According to r2SCAN, Sr2AgIn3 (P3m1) has a net magnetization of 0.00 μ_B/atom.

At the r2SCAN level, Fe₃Ge₂ (R-3m, #166) shows a net magnetization of 0.00 μ_B/atom. Measurements on Fe1.5Ge (alloy, Ni2In type, P63/mmc) find a saturation moment per atom of 0.84 μB.

According to r²SCAN+rVV10, the (001) surface plane of GaAlP₂ (P-4m2, #115) has a surface energy σ of 1.35 J m-2.

At the r2SCAN level, Bi₃FeO₇ (P2₁, #4) shows a net magnetization of 0.00 μ_B/atom.

According to HSE06, Sr₂GaGeP (P2₁/m, #11) has a computed min. direct gap of 0.88 eV.

At the r2SCAN level, La4GeS3 (I4/mmm) shows a heat of formation of -2.12 eV per atom.

At the r2SCAN level, Ca₃VN₃ (Cmcm, #63) shows a volumetric mass density of 3.20 g/cm^3, an energy above the convex hull of competing phases of -38 meV per atom and a cohesive energy E_c of 4.88 eV per atom.

At the r2SCAN level, Fe₆Al₂C (P4/mmm, #123) shows a heat of formation of -0.08 eV per atom.

According to derived from AMSET without the carriers' screening of phonons (r²SCAN's bands fitted to HSE06's, with spin-orbit coupling), and from the phonons' Boltzmann equation (r²SCAN+rVV10), Cd₂ZnS₃ (Imm2, #44) has a peak n-type ZT at 600 K with the lattice thermal conductivity scaled from 300 K of 0.053.

At the r²SCAN+rVV10 level, Zr3Cd2O (P4132) shows a K_0 of 132 GPa.

According to r2SCAN, KLaSe₂ (R-3m, #166) has a volumetric mass density of 4.30 g/cm^3, an energy above the convex hull of competing phases of -123 meV per atom and a cohesive energy E_c of 4.57 eV per atom.

According to a photodiode's simulation (drift-diffusion, with HSE06's gap and AMSET on r²SCAN's bands), barium nitridoborate (P2₁2₁2₁, #19) (remark: for evenly absorbed light, since the calculation absorbs none) has a PD bandwidth of 0.06 GHz and a saturation current density J_sat of 18.1 A/cm².